DFT results

| formula | symmetry | system | functional | remark | surface formation energy [J/m^2] | experiment |
|---|---|---|---|---|---|---|
| Sr₃NiPtO₆(011̄2) surface | #167 | - | DFT-r2SCAN | - | 1.18 | - |
| NiBeP(311) surface | #216 | non-spin-polarized | DFT-r2SCAN | - | 1.53 | - |
| Pb₁₅CrTe₁₆(100) surface | #229 | - | DFT-r2SCAN | - | 0.22 | - |
| ZnSnAs₂ (zinc tin arsenide) | #160 | (0001) surface plane | r2SCAN+rVV10 | - | 0.46 | - |
| PtSbTe(210) surface | #198 | - | DFT-r2SCAN | - | 0.50 | - |
| CuMo17N36 | R3m | (10-14) surface | DFT-r2SCAN | - | 2.06 | - |
| Ta₃Rh(210) surface | #223 | - | DFT-PBEsol | - | 3.09 | - |
| TaPt₃(001) surface | #59 | - | DFT-r2SCAN | - | 1.95 | - |
| TiGe2O6 | C2/c | (110) surface | DFT-r2SCAN | - | 0.64 | - |
| HfGe2 | Cmcm | (131) surface | DFT-r2SCAN | - | 1.20 | - |
| perovskite calcium manganite(001) surface | #62 | - | DFT-r2SCAN | - | 1.36 | - |
| Co7InN2 | Fm-3m | (100) surface | DFT-r2SCAN | - | 1.48 | - |
| Zn₃AlAsS₃(112̄0) surface | #160 | - | DFT-r2SCAN | - | 0.59 | - |
| ScHf3N4 | Pm-3m | (100) surface | r2SCAN+rVV10 | - | 1.92 | - |
| ThPdSi(202̄3) surface | #186 | - | DFT-PBEsol | - | 1.62 | - |
| rhombohedral cuprous ferrite(011̄2) surface | - | - | r2SCAN+U+rVV10 | - | 0.97 | - |
| c-zirconium(IV) nitride(310) surface | - | - | DFT-r2SCAN | may be polar | 2.29 | - |
| Pr₃AlN(310) surface | #221 | - | DFT-r2SCAN | - | 1.19 | - |
| NaBi₂FeO₆(0001) surface | #146 | - | r2SCAN+U | may be polar | 0.70 | - |
| Zr4PtGa | I422 | (332) surface | DFT-r2SCAN | - | 1.80 | - |
| Sc2Zr3Ge4 | P21/c | (11-3) surface | DFT-r2SCAN | - | 1.59 | - |
| PrZnSbO | P4/nmm | (102) surface | r2SCAN+rVV10 | - | 0.75 | - |
| Ag₂HgSnTeSe₃(110) surface | #8 | - | DFT-r2SCAN | - | 0.24 | - |
| CsSCN | Pnma | (102) surface | r2SCAN+rVV10 | - | 0.24 | - |
| Zr₂PbN(101̄0) surface | #194 | - | DFT-r2SCAN | - | 1.25 | - |
| BaAgZn(101̄2) surface | #194 | - | DFT-r2SCAN | - | 0.52 | - |
| Mn₃FeGa₄(104) surface | #123 | - | DFT-r2SCAN | - | 1.12 | - |
| Sm3GaC | Pm-3m | (221) surface | DFT-r2SCAN | - | 1.10 | - |
| Ag2HgSnSeS3 | Cm | (001) surface | DFT-r2SCAN | - | 0.26 | - |
| Na₂ZnO₂(111̄) surface | #14 | - | DFT-r2SCAN | - | 0.69 | - |
| alpha-Sn | Fd-3m | (311) surface | r2SCAN+rVV10 | - | 0.86 | Sn (phase not stated): mean surface energy 0.68 J/m² (at melting point) |
| CsLiZnTe₂(116) surface | #119 | - | r2SCAN+rVV10 | - | 0.37 | - |